Calculated properties

At the HISS level, tetragonal Bi1 F1 Se2 Sr1 in P4/nmm shows a calculated lowest direct band-gap energy E_dir of 1.132 eV and a harmonic mean of the directional hole effective masses of 0.153 m0.
According to HSE06 hybrid DFT, a Ge atom occupying an Al lattice site (next to 6 Al, 2 Cu, 2 Ti and 2 W) in orthorhombic Al8 Cu1 Ti2 W1 in Amm2 (substituted fraction x = 1/24) has a near-Fermi-level density of states (DOS, window half-width ≈ 0.4 eV) of 0.331 states/eV per atom.
At the DFT (PBEsol) level, the (010) facet of monoclinic H1 O1 S1 Y1 in P2₁/m (9.7 Å thick film) shows a conduction band minimum below the vacuum level of 2.22 eV.
At the HSE06 hybrid DFT level, the (101) facet of tetragonal Br2 Cl4 Rb2 Ti1 in I4/mmm (11.7 Å thick film) shows a surface energy of 0.05 J m⁻².
According to DFT-LDA, the (110) facet of cubic Au1 Mg1 Sb1 in F4̄3m (13.7 Å thick film) (remark: doubtful: it includes the strain energy of another functional's geometry) has a surface energy of 0.80 J m⁻².
According to DFT (PBEsol), a (100)-oriented slab of Ca3 Mg2 Zn2 (≈11-Å-thick layer with the outermost Mg substituted by Cd, indices in the ordered crystal's lattice basis) has a workfunction of 3.31 eV.
According to r2SCAN+D3(BJ), a nanosheet of monoclinic Nb2 Pt1 Se6 in C2/m (2 ML) has a cleavage energy of 0.47 J m⁻².
At the revM06 level, Pb substituting for Cu in NaCuMnSe2 in Cm (1 in 6) shows a calculated largest spacing between adjacent energy levels near the Fermi level of 2.670 eV, a calculated gap between the highest occupied and lowest unoccupied levels of 2.670 eV, a total magnetization of the cell of 1 μ_B and a highest spin magnetic moment among all atomic sites of 4.507 μ_B.
According to HSE06 hybrid DFT, Ge substituting for B in RbBC4N4 in I41/a (1 in 4) (remark: doubtful: the cell's symmetry or starting geometry may have kept it from a lower structure) has a calculated largest spacing between adjacent energy levels near the Fermi level of 5.245 eV, a calculated gap between the highest occupied and lowest unoccupied levels of 1.197 eV and a highest spin magnetic moment among all atomic sites of 0.078 μ_B.
At the EAM (force field) level, the (100) facet of monoclinic Au1 Pd5 in C2/m (11.3 Å thick film) shows a surface energy of 1.40 J m⁻².
At the PET-OMat-S (machine-learned potential) level, tetragonal C1 N2 Nb1 Ti2 in I4mm shows a formation enthalpy of -1.25 eV/atom.
According to DFT (PBEsol), the (100) surface of KMnCl3 in P4/mbm (10.3 Å film) (remark: not the ground state) has a surface energy of 0.19 J m⁻².
According to r2SCAN meta-GGA, a Ga atom occupying a Si lattice site in orthorhombic Co1 Fe1 Si1 in Pnma (x_Ga = 12.5%) has a near-Fermi-level density of states (DOS, window half-width ≈ 0.4 eV) of 0.675 states/eV per atom, a near-EF spin polarization of -46.19 %, a total magnetization of the cell of 24.35 μ_B and a highest spin magnetic moment among all atomic sites of 2.586 μ_B.
According to r2SCAN meta-GGA, the (101̄0) facet of cadmoselite (CdSe) (7.5 Å thick film) has a surface energy of 0.32 J m⁻².
At the r2SCAN meta-GGA level, a Na atom occupying a Ca lattice site in monoclinic As4 Ca1 Y2 Zr1 in P2/m (substituted fraction x = 1/4) shows a near-Fermi-level density of states (DOS, window half-width ≈ 0.4 eV) of 0.220 states/eV per atom.
According to vdW-DF3-opt2, a neutral Ca vacancy (site 2 of 2) in Ca4LaSe5 in I4/mmm (30-atom cell) has a near-Fermi-level density of states (DOS, window half-width ≈ 0.4 eV) of 0.093 states/eV per atom.
According to vdW-DF-C09, the (110) facet of tetragonal Al1 Mn1 Si1 in I4mm (10.6 Å thick film) (remark: doubtful: it includes the strain energy of another functional's geometry) has a surface energy of 2.31 J m⁻².
At the r2SCAN meta-GGA level, the (100) facet of tetragonal La1 Ni1 P2 Rh1 in P4/nmm (8.1 Å thick film) shows a workfunction of 3.92 eV.
At the PET-OMAD-S (machine-learned potential) level, monoclinic Al3 As3 In2 N1 Sb1 in Cm shows a volume of 22.5 Å3/atom.
According to MACE-MPA-0 (machine-learned potential), tetragonal Cr1 Si2 Ti5 in P4̄m2 has a VRH shear modulus G of 85.39 GPa, a Hill Young's modulus EH of 219.8 GPa, a max. Γ phonon freq. (computed cell) of 356.4 1/cm, a Ti₃Si–Cr₃Si mixing energy (Pm3̄n endmembers as reference) of -4.296 meV/atom, a νH of 0.287 and an aggregate compressional wave velocity VP of 7.565 km/s.
At the r2SCAN+D4 level, the (100) facet of tetragonal Cd1 Hg4 Se2 Te3 in I4̄m2 (4.5 Å thick film) (remark: doubtful: it includes the strain energy of another functional's geometry) shows a surface energy of 0.23 J m⁻².
According to r2SCAN meta-GGA, a Zr atom occupying an Au lattice site in tetragonal Au2 Ti1 in I4/mmm (substituted fraction x = 1/18) has an energy of substitution of 1.02 eV.
According to DFT-LDA, 4H-SiC in P6₃mc has a calculated largest spacing between adjacent energy levels near the Fermi level of 2.183 eV and a calculated gap between the highest occupied and lowest unoccupied levels of 2.183 eV. When it is measured, the band gap is 3.26 eV (4H, 300 K).
According to r2SCAN meta-GGA, the (110) facet of tetragonal Ag2 Pt3 in I4/mmm (3.9 Å thick film) has a mean nearest-neighbour (NN) spacing of 2.727 Å, a z_max − z_min of the slab's atomic positions of 2.002 Å and a minimum nearest-neighbour distance of 2.670 Å.
According to DFT-LDA, a neutral In vacancy (site 3 of 4) in In2Ga2PSb3 in Cm (48-atom cell, from the pure elements) (remark: doubtful: it includes the strain energy of another functional's geometry) has a ΔEf of 1.80 eV.
At the r2SCAN meta-GGA level, orthorhombic Co4 Ni3 in Immm shows a near-Fermi-level density of states (DOS, window half-width ≈ 0.2 eV) of 0.795 states/eV per atom, a near-EF spin polarization of -66.54 % and a highest spin magnetic moment among all atomic sites of 1.987 μ_B.
At the TM level, monoclinic N1 Ta1 V2 in C2/m (remark: doubtful: it includes the strain energy of another functional's geometry) shows a formation enthalpy of -0.78 eV/atom.
At the BLYP level, a neutral native Rb interstitial in trigonal F6 Fe1 Ga1 Rb1 in P312 (27-atom cell, chemical potentials of the pure elements) (remark: doubtful: it includes the strain energy of another functional's geometry) shows a ΔEf of -0.25 eV.
According to DFT-LDA, the (100) surface of TiPtNiZn in I-4m2 (7.6 Å film) (remark: doubtful: it includes the strain energy of another functional's geometry) has a surface energy of 2.38 J m⁻².
According to SCAN, the (110) facet of orthorhombic O1 Sr2 Te1 in Cmcm (12.2 Å thick film) has a calculated lowest direct band-gap energy E_dir of 2.147 eV.
At the DFT (PBEsol) level, the neutral H interstitial in trigonal F6 Hf1 Li2 in P3̄1m (27-atom simulation cell) (remark: doubtful: the cell's symmetry or starting geometry may have kept it from a lower structure) shows a highest spin magnetic moment among all atomic sites of 0.118 μ_B.
According to MN12-SX, a neutral As antisite on the Ga site (site 1 of 3) in monoclinic Al4 As8 Ga3 In1 in Pm (32-atom simulation cell) has a calculated gap between the highest occupied and lowest unoccupied levels of 0.183 eV.